Calculated properties

Within DFT-HSE06, missing O atom with N added, near the boundary of amorphous Al₂O₃ on amorphous In₃GaZn₂O₈ (at a depth of 6.7 Å in amorphous In₃GaZn₂O₈ from interface 2) (remark: one site in one model; this method missed its lab check) is found to have an isotropic N-14 hyperfine coupling constant of the atom with the largest spin density, charge state +4 of 47.4 MHz.
N on O's site with added H near the interface of amorphous Al2O3 on amorphous InGaZn4O7 (6.4 Å into the amorphous InGaZn4O7 from interface 1) was studied in DFT-HSE06 (remark: one site in one model; this method missed its lab check), where its isotropic N-14 hyperfine coupling constant of the atom with the largest spin density, charge state +4 equals 22.7 MHz.